Computed values

Formula; Space group; Case; Functional; Remark; Heat of formation [eV/atom]
monoclinic ordered PbHgS0.5Se1.5; Cm; -; DFT (LDA); doubtful: it includes the strain energy of another functional's geometry; -0.42
WGe2; P6222; -; DFT-PBEsol; -; 0.06
Ta2CoB2; Immm; -; RPA@r2SCAN; -; -0.69
tetragonal V5Ru3; P4/mmm; -; TPSS; doubtful: it includes the strain energy of another functional's geometry; -0.30
Au4CoGa; Cmmm; -; DFT-PBEsol; -; 0.02
BiNiO3; Imma; -; SCAN; doubtful: it includes the strain energy of another functional's geometry; -1.19
monoclinic MnFe7B8; Cm; -; PET-OMat-S (machine-learned potential); -; -0.39
tetragonal Pt4NiCd; P4/mmm; -; DFT (LDA); -; -0.12
orthorhombic ordered Ta0.5Nb0.5N; Pmma; -; PET-OMAD-S (machine-learned potential); -; -1.31
trigonal Sr3CdSb2O9; P-3m1; -; DFT-HSE06; -; -2.08
trigonal Co3CuAg4; P3m1; -; rVV10; -; 0.26
CO2; R-3c; -; DFT-PBEsol; doubtful: it includes the strain energy of another functional's geometry; -1.25
rhombohedral Sc6CSb; R-3; -; DFT-HSE06; -; -0.49
monoclinic ZrPt2S6; C2/m; -; vdW-DF-cx; doubtful: it includes the strain energy of another functional's geometry; -0.87
Hf4TeS; Amm2; -; r2SCAN+SOC; doubtful: it includes the strain energy of another functional's geometry; -0.78
PtNi3Ge2Si2; Pm; -; rSCAN; doubtful: it includes the strain energy of another functional's geometry; -0.41
Zr3AlO; Cmcm; -; DFT-PBEsol; -; -1.37
tetragonal Ta4Pt5; I4/mmm; -; SCAN; doubtful: it includes the strain energy of another functional's geometry; -0.62
tetragonal HfPdFeGa; I-4m2; -; rev-vdW-DF2; doubtful: it includes the strain energy of another functional's geometry; -0.48
tetragonal CrGeAl2; I4/mmm; -; PET-OMat-S (machine-learned potential); -; 0.00
rhombohedral Sc2BiS; R-3m; -; DFT-HSE06; -; -1.36
monoclinic Ba2SbSiAs; P21/m; -; DFT-PBEsol; -; -0.78
monoclinic SrAg2S2; C2/c; -; DFT-HSE06; -; -0.97
cubic CsRbHgTe; P-43m; -; DFT-HSE06; -; -0.84
rhombohedral SrCo3; R-3m; -; PET-OMat-S (machine-learned potential); -; 0.16
rhombohedral MnIr2Al4; R-3m; -; r2SCAN+rVV10; -; -0.85
tetragonal Lu2SbO2; I4/mmm; -; DFT-HSE06; -; -2.79
orthorhombic Ta2OsIr2NiZn2; C222; C222 ordering; DFT-r2SCAN; doubtful: it includes the strain energy of another functional's geometry; -0.43
monoclinic NbSn2S3Te2Se; Cm; -; DFT (LDA); doubtful: it includes the strain energy of another functional's geometry; -0.36
orthorhombic FeMnNi3; Imm2; -; DFT-HSE06; doubtful: it includes the strain energy of another functional's geometry; -0.09
tetragonal CuAl3P2Se2; P-4m2; -; MACE-MPA-0 (machine-learned potential); -; -0.61
rhombohedral Na2InBiCl6; R3; -; PET-OMat-S (machine-learned potential); -; -1.47